Simulation summary

DFT-PBEsol run on SrAg5Al7 (Cm, #8), neutral Al-site vacancy (next to 4 Ag, 9 Al and 1 Sr), supercell size: 26 atoms finished: density of states within about 0.4 eV of the Fermi level = 0.309 states/eV per atom
DFT-PBEsol run on CrCuAl2 (P4/mmm), neutral Al-on-Cr antisite, 32-atom cell, from the pure elements finished: formation energy = 0.99 eV
DFT-PBEsol run on CsMo3S3 (P63/m, #176), (0001) surface, film thickness 8.8 Å finished: ionization energy = 4.19 eV
DFT-r2SCAN run on ZrTa2C3 (C2/c, #15), (0 1 0) surface, film thickness 9.6 Å finished: surface energy = 3.28 J/m2
DFT-HSE06 run on CoAuSn2 (P-3m1) finished: elastic constant C33 = 227.0 GPa, elastic constant C44 = 53.95 GPa, Poisson's ratio (Hill average) = 0.324
PET-OMat-S (machine-learned potential) run on Ga3Al2P4Sb (Imm2) finished: volume = 22.5 Å³/atom
DFT-r2SCAN run on Zn2GeSiAs4 (I-42m), Ga substituting for Si, 1 in 4 finished: lattice constant a = 5.563 Å, lattice constant c = 11.41 Å, mean distance from the doped site to its 4 nearest neighbours = 2.445 Å, change in volume per atom = 0.469 %
DFT-HSE06 run on GaPTe2Se2 (P1, #1) finished: calculated band gap = 1.55 eV